monoclinic SnHgCu2SeS2Te (space group Cm); PET-OMAD-S (machine-learned potential); formation energy from the elements: -0.24 eV atom⁻¹
rhombohedral Zn5Cd2Te7 (space group R3m), +1% biaxial strain in the (0001) plane, other dimensions held; DFT (PBEsol); strain-induced change in total energy: 1.692 meV per atom; average in-plane normal stress (+ tensile, − compressive): 1.045 GPa
trigonal ZnCd2S2Te (space group P3m1), +0.75% uniaxial strain along [1-100]; HSE12s; theoretical Eg (direct): 0.558 eV
Mo2NbVSe8 (space group Pmm2); r2SCAN meta-GGA; density of electronic states g(E) within roughly 0.4 eV on either side of the Fermi level: 0.406 states/eV per atom; DOS spin polarization near EF: -19.94 %; maximum atom-resolved spin moment: 0.898 μB
Hf2ZrCo3 (space group P4/mmm); MACE-MPA-0 (machine-learned potential); lowest zone-center optical phonon frequency (negative if imaginary): 56.21 cm^-1
rhombohedral InLuSe2 (space group R-3m); SevenNet-0 (machine-learned potential); formation energy from the elements: -1.28 eV atom⁻¹
tetragonal Sn3In (space group I-42d); r2SCAN meta-GGA; average volume per atom: 27.4 Å3/atom
hexagonal SrCsSb (space group P6_3/mmc); r2SCAN meta-GGA; formation energy from the elements: -0.89 eV atom⁻¹